DFT results

Ca3HfZr2As6 (C2/m, #12) | r2SCAN meta-GGA | interband ε2 (0.5 eV) 1.6 | interband ε2 (0.75 eV) 0.38 | interband ε2 (1 eV) 6.5 | interband ε2 (1.25 eV) 22 | interband ε2 (1.5 eV) 21 | interband ε2 (2 eV) 15
Ca4PtBi (C2/c, #15) | r2SCAN meta-GGA | interband ε2 (0.5 eV) 47 | interband ε2 (0.75 eV) 29 | interband ε2 (1 eV) 19 | interband ε2 (1.25 eV) 14 | interband ε2 (1.5 eV) 9.6 | interband ε2 (2 eV) 7.2